Simulation summary

monoclinic InSbSe [P2/m, #10], wavelength: 980, thickness: 1000, diameter: 20, bias: 1, gap: HSE06, bands: hse06; a photodiode's simulation (drift-diffusion, with HSE06's gap and carriers and r2SCAN+rVV10's spectrum); PD bandwidth: 8.58 GHz; quantum efficiency at a wavelength of 980 nm: 97 %; bandwidth-efficiency product (BEP): 8.30 GHz; saturation photocurrent per unit area: 608.7 A/cm²
tetragonal ordered Ba0.8Sr0.2O [I4/mmm, #139], wavelength: 248, thickness: 2000, diameter: 80, bias: 5, gap: HSE06, bands: semilocal; a photodiode's simulation (drift-diffusion, with HSE06's gap and AMSET on r2SCAN's bands); PD bandwidth: 1.55 GHz; quantum efficiency at a wavelength of 248 nm: 100 %; bandwidth-efficiency product (BEP): 1.55 GHz; saturation photocurrent per unit area: 502.1 A/cm²
orthorhombic InYLuSbO7 [Imma, #74], wavelength: 248, thickness: 2000, diameter: 50, bias: 3, gap: HSE06, bands: semilocal; a photodiode's simulation (drift-diffusion, with HSE06's gap and AMSET on r2SCAN's bands); PD bandwidth: 3.66 GHz; quantum efficiency at a wavelength of 248 nm: 100 %; bandwidth-efficiency product (BEP): 3.66 GHz; saturation photocurrent per unit area: 548.6 A/cm²
trigonal ordered MgTe0.8Se0.2 [P3m1, #156]; a photodiode's simulation (drift-diffusion, with HSE06's gap and AMSET on r2SCAN's bands); PD bandwidth: 4.97 GHz; bandwidth-efficiency product (BEP): 4.94 GHz; saturation photocurrent per unit area: 342.4 A/cm²; quantum efficiency at a wavelength of 355 nm: 99 %
orthorhombic Sn7PbO16 [Fmmm, #69], wavelength: 355, thickness: 2000, diameter: 50, bias: 3, gap: HSE06, bands: semilocal, shift: 0.2; a photodiode's simulation (drift-diffusion from r2SCAN+rVV10 and HSE06, with an input set by hand) (remark: with an input set by hand); PD bandwidth: 9.20 GHz; quantum efficiency at a wavelength of 355 nm: 100 %; bandwidth-efficiency product (BEP): 9.17 GHz; saturation photocurrent per unit area: 732.1 A/cm²
IrP2 [Fdd2], wavelength: 630, thickness: 600, diameter: 10, bias: 0.5, gap: HSE06, bands: semilocal; a photodiode's simulation (drift-diffusion, with HSE06's gap and AMSET on r2SCAN's bands); PD bandwidth: 18.81 GHz; quantum efficiency at a wavelength of 630 nm: 56 %; bandwidth-efficiency product (BEP): 10.44 GHz
monoclinic LaSbO4 (lanthanum orthoantimonate) [P21/c, #14], wavelength: 213, thickness: 1200, diameter: 40, bias: 3, gap: HSE06, bands: semilocal; a photodiode's simulation (drift-diffusion, with HSE06's gap and AMSET on r2SCAN's bands); PD bandwidth: 5.45 GHz; quantum efficiency at a wavelength of 213 nm: 100 %; bandwidth-efficiency product (BEP): 5.45 GHz; saturation photocurrent per unit area: 895.6 A/cm²
Sr2CaPbSe4 [P4/mmm], wavelength: 980, thickness: 1000, diameter: 20, bias: 1, gap: HSE06, bands: hse06; a photodiode's simulation (drift-diffusion, with HSE06's gap and carriers and r2SCAN+rVV10's spectrum); PD bandwidth: 11.69 GHz; quantum efficiency at a wavelength of 980 nm: 100 %; bandwidth-efficiency product (BEP): 11.66 GHz; saturation photocurrent per unit area: 1461.7 A/cm²
orthorhombic Al4As2S3 [Pca21, #29], wavelength: 266, thickness: 1200, diameter: 40, bias: 3, gap: HSE06, bands: semilocal; a photodiode's simulation (drift-diffusion, with HSE06's gap and AMSET on r2SCAN's bands); PD bandwidth: 11.68 GHz; quantum efficiency at a wavelength of 266 nm: 100 %; bandwidth-efficiency product (BEP): 11.68 GHz; saturation photocurrent per unit area: 891.8 A/cm²
rhombohedral Tl4Ge8S3 [R-3m, #166], wavelength: 850, thickness: 1500, diameter: 20, bias: 2, gap: HSE06, bands: hse06; a photodiode's simulation (drift-diffusion, with HSE06's gap and carriers and r2SCAN+rVV10's spectrum); PD bandwidth: 13.97 GHz; quantum efficiency at a wavelength of 850 nm: 100 %; bandwidth-efficiency product (BEP): 13.93 GHz; saturation photocurrent per unit area: 1351.2 A/cm²
CsZnInAs2 [I-4m2]; a photodiode's simulation (drift-diffusion, with HSE06's gap and carriers and r2SCAN's spectrum); PD bandwidth: 2.03 GHz; bandwidth-efficiency product (BEP): 0.74 GHz; saturation photocurrent per unit area: 630.3 A/cm²; quantum efficiency at a wavelength of 850 nm: 37 %
orthorhombic Zn2BaAs2 [Pnma, #62], wavelength: 940, thickness: 600, diameter: 5, bias: 1.2, gap: HSE06, bands: hse06; a photodiode's simulation (drift-diffusion, with HSE06's gap and carriers and r2SCAN's spectrum); PD bandwidth: 18.31 GHz; quantum efficiency at a wavelength of 940 nm: 38 %; bandwidth-efficiency product (BEP): 7.01 GHz; saturation photocurrent per unit area: 8949.1 A/cm²